Crystal, System, Theory, Remark, Theoretical E_gap (counting any defect levels) [eV]
"Ti-doped layered hexagonal GaN with charge-compensating cation vacancies (Ti on 12.5%, vacancies on 4.17% of cation sites), layers held flat", "zero external stress, random alloy modelled by one Ga40Ti6N48 SQS", HSE06 on r²SCAN+rVV10 geometries, this method missed its lab check, 2.68